{"formula": "La2MgS4", "sg": "Pnma", "xc": "r2SCAN+rVV10", "r.m.s. amplitude of vibration of sulfur parallel to the a axis at 298 K [Å]": 0.116, "rms displacement u_rms of S along [010] at T = 298 K [Å]": 0.117, "rms thermal displacement of S atoms parallel to c at 298 K [Å]": 0.111}
{"formula": "Y2GeO5", "sg": "Pnma", "xc": "r2SCAN", "r.m.s. amplitude of vibration of yttrium parallel to the a axis at 298 K [Å]": 0.066, "rms displacement u_rms of Y along [010] at T = 298 K [Å]": 0.059, "rms thermal displacement of Y atoms parallel to c at 298 K [Å]": 0.066, "r.m.s. amplitude of vibration of germanium parallel to the a axis at 298 K [Å]": 0.057, "rms displacement u_rms of Ge along [010] at T = 298 K [Å]": 0.062, "rms thermal displacement of Ge atoms parallel to c at 298 K [Å]": 0.056}
{"formula": "L-SbOF", "sg": "Pnma", "xc": "r2SCAN+rVV10", "r.m.s. amplitude of vibration of antimony parallel to the a axis at 298 K [Å]": 0.102, "rms displacement u_rms of Sb along [010] at T = 298 K [Å]": 0.091, "rms thermal displacement of Sb atoms parallel to c at 298 K [Å]": 0.105, "r.m.s. amplitude of vibration of oxygen parallel to the a axis at 298 K [Å]": 0.148, "rms displacement u_rms of O along [010] at T = 298 K [Å]": 0.084, "rms thermal displacement of O atoms parallel to c at 298 K [Å]": 0.134}
{"formula": "Sr3CrN3", "sg": "P63/m", "xc": "r2SCAN", "rms thermal displacement of Sr atoms parallel to c at 298 K [Å]": 0.086, "Sr RMS displacement ⊥ c at 298 K [Å]": 0.095, "rms thermal displacement of Cr atoms parallel to c at 298 K [Å]": 0.076, "Cr RMS displacement ⊥ c at 298 K [Å]": 0.079, "rms thermal displacement of N atoms parallel to c at 298 K [Å]": 0.101, "N RMS displacement ⊥ c at 298 K [Å]": 0.095}
{"formula": "CoCr2Se4", "sg": "C2/m", "xc": "r2SCAN", "r.m.s. amplitude of vibration of selenium parallel to the a axis at 298 K [Å]": 0.084, "rms displacement u_rms of Se along [010] at T = 298 K [Å]": 0.079, "rms thermal displacement of Se atoms parallel to c at 298 K [Å]": 0.077}
{"formula": "TaSe2", "sg": "R-3m", "xc": "r2SCAN+rVV10", "rms thermal displacement of Ta atoms parallel to c at 298 K [Å]": 0.090, "Ta RMS displacement ⊥ c at 298 K [Å]": 0.078, "rms thermal displacement of Se atoms parallel to c at 298 K [Å]": 0.085, "Se RMS displacement ⊥ c at 298 K [Å]": 0.077}
{"formula": "Ba2HfTiN4", "sg": "P4mm", "xc": "r2SCAN", "rms thermal displacement of Ba atoms parallel to c at 298 K [Å]": 0.092, "Ba RMS displacement ⊥ c at 298 K [Å]": 0.089, "rms thermal displacement of Hf atoms parallel to c at 298 K [Å]": 0.062, "Hf RMS displacement ⊥ c at 298 K [Å]": 0.059, "rms thermal displacement of Ti atoms parallel to c at 298 K [Å]": 0.066, "Ti RMS displacement ⊥ c at 298 K [Å]": 0.064}
{"formula": "La2GeO4(CO3)", "sg": "P-1", "xc": "r2SCAN", "r.m.s. amplitude of vibration of lanthanum parallel to the a axis at 298 K [Å]": 0.079, "rms displacement u_rms of La along [010] at T = 298 K [Å]": 0.082, "rms thermal displacement of La atoms parallel to c at 298 K [Å]": 0.075, "r.m.s. amplitude of vibration of germanium parallel to the a axis at 298 K [Å]": 0.066, "rms displacement u_rms of Ge along [010] at T = 298 K [Å]": 0.068, "rms thermal displacement of Ge atoms parallel to c at 298 K [Å]": 0.070}
{"formula": "ordered Bi2Se1.5S1.5", "sg": "Pmc21", "xc": "r2SCAN+rVV10", "r.m.s. amplitude of vibration of bismuth parallel to the a axis at 298 K [Å]": 0.115, "rms displacement u_rms of Bi along [010] at T = 298 K [Å]": 0.124, "rms thermal displacement of Bi atoms parallel to c at 298 K [Å]": 0.127, "r.m.s. amplitude of vibration of selenium parallel to the a axis at 298 K [Å]": 0.108, "rms displacement u_rms of Se along [010] at T = 298 K [Å]": 0.110, "rms thermal displacement of Se atoms parallel to c at 298 K [Å]": 0.112}
{"formula": "CuRhSiS4", "sg": "Imma", "xc": "r2SCAN", "r.m.s. amplitude of vibration of silicon parallel to the a axis at 298 K [Å]": 0.070, "rms displacement u_rms of Si along [010] at T = 298 K [Å]": 0.078, "rms thermal displacement of Si atoms parallel to c at 298 K [Å]": 0.066, "r.m.s. amplitude of vibration of sulfur parallel to the a axis at 298 K [Å]": 0.068, "rms displacement u_rms of S along [010] at T = 298 K [Å]": 0.068, "rms thermal displacement of S atoms parallel to c at 298 K [Å]": 0.066}
{"formula": "LiAlB2O5", "sg": "C2/c", "xc": "r2SCAN", "r.m.s. amplitude of vibration of boron parallel to the a axis at 298 K [Å]": 0.102, "rms displacement u_rms of B along [010] at T = 298 K [Å]": 0.101, "rms thermal displacement of B atoms parallel to c at 298 K [Å]": 0.092, "r.m.s. amplitude of vibration of oxygen parallel to the a axis at 298 K [Å]": 0.124, "rms displacement u_rms of O along [010] at T = 298 K [Å]": 0.120, "rms thermal displacement of O atoms parallel to c at 298 K [Å]": 0.101}
{"formula": "SrZr4(AsO4)6", "sg": "R-3", "xc": "r2SCAN", "rms thermal displacement of O atoms parallel to c at 298 K [Å]": 0.136, "O RMS displacement ⊥ c at 298 K [Å]": 0.128}
{"formula": "CsAgBr2", "sg": "P4/nmm", "xc": "r2SCAN+rVV10", "rms thermal displacement of Cs atoms parallel to c at 298 K [Å]": 0.165, "Cs RMS displacement ⊥ c at 298 K [Å]": 0.200, "rms thermal displacement of Ag atoms parallel to c at 298 K [Å]": 0.166, "Ag RMS displacement ⊥ c at 298 K [Å]": 0.206, "rms thermal displacement of Br atoms parallel to c at 298 K [Å]": 0.193, "Br RMS displacement ⊥ c at 298 K [Å]": 0.206}
{"formula": "Ba2IrO5", "sg": "Pnma", "xc": "r2SCAN", "r.m.s. amplitude of vibration of barium parallel to the a axis at 298 K [Å]": 0.097, "rms displacement u_rms of Ba along [010] at T = 298 K [Å]": 0.085, "rms thermal displacement of Ba atoms parallel to c at 298 K [Å]": 0.089, "r.m.s. amplitude of vibration of iridium parallel to the a axis at 298 K [Å]": 0.065, "rms displacement u_rms of Ir along [010] at T = 298 K [Å]": 0.060, "rms thermal displacement of Ir atoms parallel to c at 298 K [Å]": 0.064}
{"formula": "In2TiO5", "sg": "Pnma", "xc": "r2SCAN", "r.m.s. amplitude of vibration of indium parallel to the a axis at 298 K [Å]": 0.073, "rms displacement u_rms of In along [010] at T = 298 K [Å]": 0.063, "rms thermal displacement of In atoms parallel to c at 298 K [Å]": 0.070, "r.m.s. amplitude of vibration of titanium parallel to the a axis at 298 K [Å]": 0.071, "rms displacement u_rms of Ti along [010] at T = 298 K [Å]": 0.051, "rms thermal displacement of Ti atoms parallel to c at 298 K [Å]": 0.065}
{"formula": "alpha-FeF3", "xc": "r2SCAN+U", "rms thermal displacement of Fe atoms parallel to c at 298 K [Å]": 0.077, "Fe RMS displacement ⊥ c at 298 K [Å]": 0.081, "rms thermal displacement of F atoms parallel to c at 298 K [Å]": 0.116, "F RMS displacement ⊥ c at 298 K [Å]": 0.113}
{"formula": "alpha-BiBr", "xc": "r2SCAN+rVV10", "r.m.s. amplitude of vibration of bismuth parallel to the a axis at 298 K [Å]": 0.152, "rms displacement u_rms of Bi along [010] at T = 298 K [Å]": 0.122, "rms thermal displacement of Bi atoms parallel to c at 298 K [Å]": 0.140, "r.m.s. amplitude of vibration of bromine parallel to the a axis at 298 K [Å]": 0.141, "rms displacement u_rms of Br along [010] at T = 298 K [Å]": 0.130, "rms thermal displacement of Br atoms parallel to c at 298 K [Å]": 0.187}
{"formula": "NiAl2O4", "sg": "P4122", "xc": "r2SCAN+U", "rms thermal displacement of Ni atoms parallel to c at 298 K [Å]": 0.058, "Ni RMS displacement ⊥ c at 298 K [Å]": 0.057, "rms thermal displacement of Al atoms parallel to c at 298 K [Å]": 0.056, "Al RMS displacement ⊥ c at 298 K [Å]": 0.055, "rms thermal displacement of O atoms parallel to c at 298 K [Å]": 0.062, "O RMS displacement ⊥ c at 298 K [Å]": 0.061}
{"formula": "DyMoB4", "sg": "Pbam", "xc": "r2SCAN", "r.m.s. amplitude of vibration of dysprosium parallel to the a axis at 298 K [Å]": 0.052, "rms displacement u_rms of Dy along [010] at T = 298 K [Å]": 0.052, "rms thermal displacement of Dy atoms parallel to c at 298 K [Å]": 0.050, "r.m.s. amplitude of vibration of molybdenum parallel to the a axis at 298 K [Å]": 0.043, "rms displacement u_rms of Mo along [010] at T = 298 K [Å]": 0.042, "rms thermal displacement of Mo atoms parallel to c at 298 K [Å]": 0.044}
{"formula": "LuNiAl2", "sg": "Cmcm", "xc": "r2SCAN", "r.m.s. amplitude of vibration of aluminum parallel to the a axis at 298 K [Å]": 0.075, "rms displacement u_rms of Al along [010] at T = 298 K [Å]": 0.087, "rms thermal displacement of Al atoms parallel to c at 298 K [Å]": 0.070}
{"formula": "RbK2Br3", "sg": "P-3m1", "xc": "r2SCAN+rVV10", "rms thermal displacement of Rb atoms parallel to c at 298 K [Å]": 0.167, "Rb RMS displacement ⊥ c at 298 K [Å]": 0.169, "rms thermal displacement of K atoms parallel to c at 298 K [Å]": 0.168, "K RMS displacement ⊥ c at 298 K [Å]": 0.167, "rms thermal displacement of Br atoms parallel to c at 298 K [Å]": 0.167, "Br RMS displacement ⊥ c at 298 K [Å]": 0.168}
{"formula": "SrNi3(CO3)4", "sg": "R32", "xc": "r2SCAN+U", "rms thermal displacement of Sr atoms parallel to c at 298 K [Å]": 0.095, "Sr RMS displacement ⊥ c at 298 K [Å]": 0.093, "rms thermal displacement of Ni atoms parallel to c at 298 K [Å]": 0.082, "Ni RMS displacement ⊥ c at 298 K [Å]": 0.073, "rms thermal displacement of C atoms parallel to c at 298 K [Å]": 0.086, "C RMS displacement ⊥ c at 298 K [Å]": 0.075}
{"formula": "Y3AlO6", "sg": "Cmc21", "xc": "r2SCAN", "r.m.s. amplitude of vibration of yttrium parallel to the a axis at 298 K [Å]": 0.064, "rms displacement u_rms of Y along [010] at T = 298 K [Å]": 0.066, "rms thermal displacement of Y atoms parallel to c at 298 K [Å]": 0.063, "r.m.s. amplitude of vibration of aluminum parallel to the a axis at 298 K [Å]": 0.070, "rms displacement u_rms of Al along [010] at T = 298 K [Å]": 0.064, "rms thermal displacement of Al atoms parallel to c at 298 K [Å]": 0.058}
{"formula": "Ba3Al10GeO20", "sg": "C2/m", "xc": "r2SCAN", "r.m.s. amplitude of vibration of germanium parallel to the a axis at 298 K [Å]": 0.062, "rms displacement u_rms of Ge along [010] at T = 298 K [Å]": 0.056, "rms thermal displacement of Ge atoms parallel to c at 298 K [Å]": 0.050, "r.m.s. amplitude of vibration of oxygen parallel to the a axis at 298 K [Å]": 0.083, "rms displacement u_rms of O along [010] at T = 298 K [Å]": 0.078, "rms thermal displacement of O atoms parallel to c at 298 K [Å]": 0.080}